At the r²SCAN level, a Si dangling bond (backed by two O and one Si) near the interface of SiO2 on Si(111) (1.4 Å into the amorphous SiO2 from interface 1) (remark: one site in one model; the same calculation in HSE06 missed its lab check) shows a (+1/0) charge transition level above the Si VBM of 0.32 eV.
At the r2SCAN+rVV10//rev-vdW-DF2 level, the reaction Ru(hfac)2* + O* → Ru(hfac)* + CF3C(O)2CHC(CF3)O* on Ru(0001) (hfac: hexafluoroacetylacetonate) (remark: the same calculation in rev-vdW-DF2 missed its lab check; close to its periodic image, so may depend on the cell's size; only an estimate, as no saddle converged) shows an activation energy relative to the separately adsorbed reactants of 3.46 eV.
At the LAK level, the Al-Re compound Al6Re in Cmcm, #63 (remark: not checked against measurements) shows a ballistic conductance per unit area across the (001) plane of 0.318 ×10¹⁵ S/m², a ballistic conductance per unit area across the (100) plane of 0.189 ×10¹⁵ S/m², a ballistic conductance per unit area across the (010) plane of 0.281 ×10¹⁵ S/m², a ballistic conductance per unit area across the (110) plane of 0.237 ×10¹⁵ S/m², a ballistic conductance per unit area across the (101) plane of 0.243 ×10¹⁵ S/m² and a ballistic conductance per unit area across the (011) plane of 0.283 ×10¹⁵ S/m².
According to harmonic transition-state theory on optB88-vdW//rev-vdW-DF2, SiFN(CH3)2* → SiN(CH3)2* + F* on the Si-terminated tetragonal MoSi2(112) surface (remark: the same calculation in rev-vdW-DF2 missed its lab check on barriers; the surface itself rearranges) has a decadic logarithm of the forward rate coefficient in s⁻¹ at 200 °C of 3.7, a decadic logarithm of the forward rate coefficient in s⁻¹ at 300 °C of 5.5 and a decadic logarithm of the forward rate coefficient in s⁻¹ at 400 °C of 6.8.
According to RPBE, a coherent epitaxial Ni film on Mo(100) (remark: the same calculation in r2SCAN+rVV10 missed its lab check on wetting) has a wetting energy per atom for monolayer 1 (relative to unstrained bulk metal, negative if wetting is favorable) of -0.44 eV, a ΔE per atom for adding monolayer 2 from unstrained bulk metal of -0.09 eV, a ΔE per atom for adding monolayer 3 from unstrained bulk metal of 0.36 eV, a formation energy of the first monolayer per unit area, from the bulk metal and the bare substrate of -0.70 J/m2, a cohesive energy per atom of the first monolayer on the substrate, including film–substrate bonding, vs. free atoms (positive = bound) of 4.57 eV and a ΔE_bury per atom (first ML beneath one substrate layer) of 0.77 eV.
According to r²SCAN, an O atom (bonded to 2 In, 1 Ga and 1 Zn; 3.47 Å from the defect) at an O vacancy holding two H (charge +2; as one H on metal and a hydroxyl; the missing O was bonded to 3 In and 1 Ga; nearest metals Ga at 1.9 Å, In at 2.3 Å, In at 2.4 Å, In at 2.6 Å and In at 3.5 Å) in amorphous InGaZnO4 of low density (5.53 g/cm³) (remark: such values missed their lab check; a learned potential made the glass; includes a lasting rearrangement of the glass) has a ¹⁷O quadrupolar coupling constant C_Q of 3.76 MHz and a ηQ of 0.41.
At the optB88-vdW//rev-vdW-DF2 level, Mo(CH3C(CH2)(CH3)N)* on Mo(111) (remark: the same calculation in rev-vdW-DF2 missed its lab check) shows a formation energy ΔEf with respect to solid molybdenum and gaseous CH4, NH3 and H2 of 1.81 eV.
According to ωB97X-D3(BJ), the transition state of the gas-phase silylation AlH(CH3)2 + Si2H6 → AlH(SiH3)(CH3) + SiH3CH3 (singlet path) has a bond-breaking Al···C distance of 2.11 Å, a Mayer bond order of the scissile aluminum–carbon bond of 0.55, a Si–Si distance of the bond being broken of 2.64 Å, a Mayer BO (Si-Si, breaking) of 0.54, an Al···Si separation in the nascent bond of 2.50 Å and a MBO of the forming Al–Si bond of 0.48.